DFT results

formula  functional  remark  n-type Schottky barrier [eV]  p-type Schottky barrier [eV]
YScO3 (001) (Pnma) with a ZrRu (110) (Pm-3m) overlayer  r2SCAN+rVV10 with HSE06 band edges  this method failed a lab check: a barrier's change between two metals on one substrate  2.57  3.73